Simulation summary

NaFeCr2O8 (space group C2/m, monoclinic) by DFT-HSE06 → volume 13.8 Å³/atom